r²SCAN run on SrZn2F6 (P-31m), +2% axial strain in the [1-100] direction finished: mean transverse strain = -0.822 %